Simulation summary

the elementary step SiClN(CH$_3$)$_2$* → N(CH$_3$)$_2$* + SiCl* over silicon-terminated ZrSi$_2$(021) indexed with c < a < b was studied in optB88-vdW//rev-vdW-DF2 (remark: the same calculation in rev-vdW-DF2 missed its lab check), where its forward barrier E$_a$,fwd, referenced to the adsorbed reactant equals 0.41 eV.
Within r2SCAN with semicore states, an O atom (bonded to 2 In and 2 Ga at 1.85 to 2.31 Å) in non-crystalline InGaZnO$_4$ formed by cooling at 270 kelvin per picosecond (melt-quench model no. 5, without defects) (remark: such values missed their lab check; a learned potential made the glass) is found to have a C_Q (e²qQ/h) of ¹⁷O of 2.68 MHz.